First-principles data

RPBE//rev-vdW-DF2 run on reaction IrH(PF3)4(g) + 5/2 [AlI3]2(g) + 13 H2(g) → IrAl(s) + 4 AlF3(g) + 4 PH3(g) + 15 HI(g) (remark: this method missed its lab check, putting depositions too far uphill) finished: ΔE_elec of reaction = 4.87 eV, ΔG_rxn (200 °C, each gas at 1 bar) = -1.46 eV, ΔG_rxn (300 °C, each gas at 1 bar) = -2.66 eV, ΔG_rxn (400 °C, each gas at 1 bar) = -3.81 eV
rev-vdW-DF2 run on reaction Co(Me-amd)2(g) + Al(CH3)3(g) → CoAl(s) + 2 CH3CN(g) + 5/2 C2H4(g) + 2 HCN(g) + 9/2 H2(g), Me-amd: N,N'-dimethylacetamidinate (remark: this method missed its lab check, putting depositions too far uphill) finished: ΔE_elec of reaction = 5.25 eV, ΔG_rxn (200 °C, each gas at 1 bar) = -1.47 eV, ΔG_rxn (300 °C, each gas at 1 bar) = -2.62 eV, ΔG_rxn (400 °C, each gas at 1 bar) = -3.77 eV
rev-vdW-DF2 run on the reaction Pt(CH3)3Cp(g) + SiH2I2(g) → PtSi(s) + CpH(g) + 3/2 C2H4(g) + H2(g) + 2 HI(g) (remark: this method missed its lab check, putting depositions too far uphill) finished: ΔE_elec of reaction = 0.02 eV, ΔG_rxn (200 °C, each gas at 1 bar) = -2.40 eV, ΔG_rxn (300 °C, each gas at 1 bar) = -2.83 eV, ΔG_rxn (400 °C, each gas at 1 bar) = -3.26 eV
r²SCAN+rVV10//rev-vdW-DF2 run on the reaction Nb(N(CH3)2)5(g) + 2/3 Si3H8(g) → NbSi2(s) + 5 CH3NCH2(g) + 31/6 H2(g) (remark: this method missed its lab check, putting depositions too far uphill) finished: ΔE_elec of reaction = 5.18 eV, ΔG_rxn (200 °C, each gas at 1 bar) = -1.38 eV, ΔG_rxn (300 °C, each gas at 1 bar) = -2.54 eV, ΔG_rxn (400 °C, each gas at 1 bar) = -3.71 eV
r²SCAN+rVV10//rev-vdW-DF2 run on the reaction Ni(PF3)4(g) + 1/2 [AlCl3]2(g) + 3/2 H2(g) → NiAl(s) + 4 PF3(g) + 3 HCl(g) (remark: this method missed its lab check, putting depositions too far uphill) finished: ΔE_elec of reaction = 5.15 eV, ΔG_rxn (200 °C, each gas at 1 bar) = 1.91 eV, ΔG_rxn (300 °C, each gas at 1 bar) = 1.30 eV, ΔG_rxn (400 °C, each gas at 1 bar) = 0.69 eV
RPBE//rev-vdW-DF2 run on net reaction W(CO)6 → W + 6 CO (solid W, gas-phase W(CO)6 and CO) (remark: this method missed its lab check, putting depositions too far uphill) finished: ΔE_elec of reaction = 4.41 eV, ΔG_rxn (200 °C, each gas at 1 bar) = 0.64 eV, ΔG_rxn (300 °C, each gas at 1 bar) = -0.07 eV, ΔG_rxn (400 °C, each gas at 1 bar) = -0.78 eV
rev-vdW-DF2 run on reaction Ir(C2H4)2Cp(g) + 9 HCOOH(g) → Ir(s) + 18 CO(g) + 31/2 H2(g) (remark: this method missed its lab check, putting depositions too far uphill) finished: ΔE_elec of reaction = 21.03 eV, ΔG_rxn (200 °C, each gas at 1 bar) = 1.66 eV, ΔG_rxn (300 °C, each gas at 1 bar) = -1.56 eV, ΔG_rxn (400 °C, each gas at 1 bar) = -4.80 eV
optB88-vdW//rev-vdW-DF2 run on reaction Ru(CH3)Cp(CO)2(g) + 6 HCOOH(g) → Ru(s) + 14 CO(g) + 10 H2(g) (remark: this method missed its lab check, putting depositions too far uphill) finished: ΔE_elec of reaction = 15.10 eV, ΔG_rxn (200 °C, each gas at 1 bar) = 1.23 eV, ΔG_rxn (300 °C, each gas at 1 bar) = -1.11 eV, ΔG_rxn (400 °C, each gas at 1 bar) = -3.45 eV
RPBE//rev-vdW-DF2 run on reaction 3 IrCl(CO)3(g) + 13/2 SiH3N(CH3)2(g) → Ir3Si5(s) + 13/2 CH3NCH2(g) + 3/2 SiCl2(g) + 9 CO(g) + 13 H2(g) (remark: this method missed its lab check, putting depositions too far uphill) finished: ΔE_elec of reaction = 8.88 eV, ΔG_rxn (200 °C, each gas at 1 bar) = -5.48 eV, ΔG_rxn (300 °C, each gas at 1 bar) = -8.04 eV, ΔG_rxn (400 °C, each gas at 1 bar) = -10.61 eV
rev-vdW-DF2 run on reaction RuCp2(g) + 1/2 Si2H6(g) → RuSi(s) + 2 CpH(g) + 1/2 H2(g) (remark: this method missed its lab check, putting depositions too far uphill) finished: ΔE_elec of reaction = -1.41 eV, ΔG_rxn (200 °C, each gas at 1 bar) = -2.10 eV, ΔG_rxn (300 °C, each gas at 1 bar) = -2.25 eV, ΔG_rxn (400 °C, each gas at 1 bar) = -2.40 eV
RPBE//rev-vdW-DF2 run on overall reaction W(C6H6)2(g) + 4 SiH3Cl(g) = WSi2(s) + 2 SiCl2(g) + 6 C2H2(g) + 6 H2(g) (remark: this method missed its lab check, putting depositions too far uphill) finished: ΔE_elec of reaction = 11.95 eV, ΔG_rxn (200 °C, each gas at 1 bar) = 4.78 eV, ΔG_rxn (300 °C, each gas at 1 bar) = 3.45 eV, ΔG_rxn (400 °C, each gas at 1 bar) = 2.11 eV
rev-vdW-DF2 run on net reaction MoO2Br2(gas) + 3 CH3OH(gas) → Mo(solid) + 3 HCHO(gas) + 2 HBr(gas) + 2 H2O(gas) (remark: this method missed its lab check, putting depositions too far uphill) finished: ΔE_elec of reaction = 4.12 eV, ΔG_rxn (200 °C, each gas at 1 bar) = 1.74 eV, ΔG_rxn (300 °C, each gas at 1 bar) = 1.34 eV, ΔG_rxn (400 °C, each gas at 1 bar) = 0.94 eV
RPBE//rev-vdW-DF2 run on reaction Rh(acac)(CO)2(g) + 27/2 H2O2(g) → Rh(s) + 7 CO2(g) + 17 H2O(g), acac: acetylacetonate (remark: this method missed its lab check, putting depositions too far uphill) finished: ΔE_elec of reaction = -43.41 eV, ΔG_rxn (200 °C, each gas at 1 bar) = -49.65 eV, ΔG_rxn (300 °C, each gas at 1 bar) = -50.88 eV, ΔG_rxn (400 °C, each gas at 1 bar) = -52.08 eV
r²SCAN+rVV10//rev-vdW-DF2 run on reaction 13 AlH(CH3)2(g) + TiF4(g) → Al3Ti(s) + 6 Al(CH3)3(g) + 4 Al(CH3)2F(g) + 13/2 H2(g) (remark: this method missed its lab check, putting depositions too far uphill) finished: ΔE_elec of reaction = -8.16 eV, ΔG_rxn (200 °C, each gas at 1 bar) = -8.13 eV, ΔG_rxn (300 °C, each gas at 1 bar) = -8.19 eV, ΔG_rxn (400 °C, each gas at 1 bar) = -8.25 eV
rev-vdW-DF2 run on reaction NiCp2(g) + SiH4(g) → NiSi(s) + 2 CpH(g) + H2(g) (remark: this method missed its lab check, putting depositions too far uphill) finished: ΔE_elec of reaction = -2.12 eV, ΔG_rxn (200 °C, each gas at 1 bar) = -2.62 eV, ΔG_rxn (300 °C, each gas at 1 bar) = -2.74 eV, ΔG_rxn (400 °C, each gas at 1 bar) = -2.86 eV
RPBE//rev-vdW-DF2 run on the reaction SiH4(g) → Si(s) + 2 H2(g) (remark: not checked against measurements) finished: ΔE_elec of reaction = 0.00 eV, ΔG_rxn (200 °C, each gas at 1 bar) = -0.51 eV, ΔG_rxn (300 °C, each gas at 1 bar) = -0.60 eV, ΔG_rxn (400 °C, each gas at 1 bar) = -0.70 eV